First-principles data

Crystal; Space group; System; Functional; Remark; Quadrupole coupling eQVzz/h of ⁹¹Zr [MHz]
monoclinic zirconium(IV) oxide; P2_1/c, No. 14; Al–H defect pair (Al_Zr–H_i), charge -1, spin 1/2, about C1 symmetry, nucleus: Zr with 7 O at 2.08 to 2.41 Å, with the most spin; r2SCAN on HSE06 geometries; "not checked against measurements; this charge is never the stable one"; -32.9
HfZrO4; Pc; W on Hf's site next to a vacancy of Hf, polar orthorhombic phase, Hf and Zr in alternate (001) planes, charge -3, spin 1/2, about C1 symmetry, nucleus: Zr with 7 O at 1.94 to 2.46 Å, 3.87 Å from the atom with the most spin; PBEsol on HSE06 geometries; not checked against measurements; -27.2